Task: estimate the HSE06 hybrid DFT result for an ultrathin sheet of CrBr$_3$.
Answer: calculated band gap E$_g$ 2.92 eV

Q: What does GW (G0W0@PBE) give for Ge3SiO8 [C2/m] (-1.6% uniaxial strain along [100])?
A: The calculated band gap E$_g$ is 4.66 eV.

Q: What does DFT (PBE) give for ordered Al$_{0.75}$In$_{0.25}$P [Amm2, orthorhombic] (Ima2 ordering)?
A: The calculated band gap E$_g$ is 1.42 eV.

Task: estimate the revPBE result for ordered NaMnP$_{0.5}$As$_{0.5}$ [P4mm, tetragonal] (spin-unpolarized).
Answer: calculated band gap E$_g$ 0.00 eV